gas-phase dissociation Fe(CO)4(CNMe)⁺ → Fe(CO)4⁺ + CNMe, CNMe: methyl isocyanide by ωB97M-V//ωB97X-D3(BJ) (remark: not checked against measurements; far from the other functionals; the double hybrid and the other functionals disagree; a ground state's spin is unsure) → dissociation energy (T = 0 K) 2.03 eV
gas-phase dissociation SiCl2(NMe3)⁺ → SiCl2 + NMe3⁺ by ωB97M-V//ωB97X-D3(BJ) (remark: not checked against measurements) → dissociation energy (T = 0 K) 1.46 eV
gas-phase dissociation TiCpBr⁺ → TiBr⁺ + Cp by ωB97M-V//ωB97X-D3(BJ) (remark: not checked against measurements; unsure, as CCSD(T) disagrees) → dissociation energy (T = 0 K) 4.66 eV
gas-phase dissociation GaCl2(dmp)⁻ (rearranged) → GaCl2⁻ + dmp, dmp: 3-dimethylaminopropyl by ωB97M-V//ωB97X-D3(BJ) (remark: not checked against measurements) → dissociation energy (T = 0 K) 1.18 eV
bond cleavage in isolated Te(CF3)Cl⁻ giving TeCl + CF3⁻ by ωB97M-V//ωB97X-D3(BJ) (remark: not checked against measurements) → dissociation energy (T = 0 K) 2.30 eV
reaction RhI(CO)2⁺(g) → RhI(CO)(g) + CO⁺(g) by ωB97M-V//ωB97X-D3(BJ) (remark: not checked against measurements; a ground state's spin is unsure) → dissociation energy (T = 0 K) 7.14 eV
gas-phase fragmentation [Fe(O2CH)2]⁺ → [Fe(O2CH)]⁺ + O2CH by ωB97M-V//ωB97X-D3(BJ) (remark: not checked against measurements) → dissociation energy (T = 0 K) 3.41 eV
gas-phase dissociation Ni(CO)2(NMe3)⁺ → Ni(CO)(NMe3)⁺ + CO by ωB97M-V//ωB97X-D3(BJ) (remark: not checked against measurements; far from the other functionals; the double hybrid and the other functionals disagree) → dissociation energy (T = 0 K) 0.81 eV
ReO(NH2)⁻ formation by gas-phase elimination of atomic O from ReO2(NH2)⁻ by ωB97M-V//ωB97X-D3(BJ) (remark: not checked against measurements; a ground state's spin is unsure) → dissociation energy (T = 0 K) 7.27 eV
gas-phase dissociation PH2(OSiMe3)⁻ → PH2 + OSiMe3⁻ by ωB97M-V//ωB97X-D3(BJ) (remark: not checked against measurements; the ion is at best metastable) → dissociation energy (T = 0 K) 0.52 eV
dissociation of gaseous SiH3(CF3)⁻ into SiH3⁻ and CF3 by ωB97M-V//ωB97X-D3(BJ) (remark: not checked against measurements; the ion is at best metastable) → dissociation energy (T = 0 K) 1.78 eV
the gas-phase dissociation ZnMe2(NMe3)⁺ → ZnMe2⁺ + NMe3 by ωB97M-V//ωB97X-D3(BJ) (remark: not checked against measurements) → dissociation energy (T = 0 K) 1.88 eV
dissociation of gas-phase CoI⁺ into Co⁺ and I by ωB97M-V//ωB97X-D3(BJ) (remark: not checked against measurements; includes a large, rough spin-orbit shift) → dissociation energy (T = 0 K) 1.79 eV
SbH2F⁺(g) dissociating from its rearranged geometry to SbH2(g) and F⁺(g) by ωB97M-V//ωB97X-D3(BJ) (remark: not checked against measurements) → dissociation energy (T = 0 K) 12.40 eV
gas-phase dissociation P(OMe)3⁺ → P(OMe)2⁺ + OCH3 by ωB97M-V//ωB97X-D3(BJ) (remark: not checked against measurements) → dissociation energy (T = 0 K) 2.14 eV
gas-phase dissociation Htriaz⁻ → CH3CHNNNHCH(CH3)2⁻ + CH3, parent molecule: 1,3-diisopropyltriazene by ωB97M-V//ωB97X-D3(BJ) (remark: not checked against measurements; more diffuse functions might bind the anion more; the ion is at best metastable) → dissociation energy (T = 0 K) 1.70 eV
gas-phase dissociation InMe2(CF3)⁺ → InMe2 + CF3⁺ by ωB97M-V//ωB97X-D3(BJ) (remark: not checked against measurements) → dissociation energy (T = 0 K) 3.28 eV
the gas-phase dissociation MgH2⁺ (in loosely held pieces) → MgH + H⁺ by ωB97M-V//ωB97X-D3(BJ) (remark: not checked against measurements) → dissociation energy (T = 0 K) 9.05 eV
gas-phase dissociation SnCl4(OH2)⁻ (in loosely held pieces) → SnCl3(OH2)⁻ (as loosely held pieces) + Cl by ωB97M-V//ωB97X-D3(BJ) (remark: not checked against measurements) → dissociation energy (T = 0 K) 1.84 eV
gas-phase dissociation Ga(EtCp)⁺ → Ga⁺ + EtCp by ωB97M-V//ωB97X-D3(BJ) (remark: not checked against measurements) → dissociation energy (T = 0 K) 1.63 eV
IrH⁻ formation by gas-phase elimination of atomic Cl from IrHCl⁻ by ωB97M-V//ωB97X-D3(BJ) (remark: not checked against measurements; unsure, as CCSD(T) disagrees) → dissociation energy (T = 0 K) 4.99 eV
the gas-phase dissociation CHI2⁻ → CI2⁻ + H by ωB97M-V//ωB97X-D3(BJ) (remark: not checked against measurements) → dissociation energy (T = 0 K) 3.61 eV
gas-phase dissociation MoO2Cl(NEtMe)⁺ → MoO2Cl⁺ + NEtMe by ωB97M-V//ωB97X-D3(BJ) (remark: not checked against measurements; the ion is at best metastable) → dissociation energy (T = 0 K) 4.06 eV
loss of F⁻ from the loosely bound CF3OCHF2⁻ complex to give CHF2OCF2 in the gas phase, parent molecule: difluoromethyl trifluoromethyl ether by ωB97M-V//ωB97X-D3(BJ) (remark: not checked against measurements) → dissociation energy (T = 0 K) 2.59 eV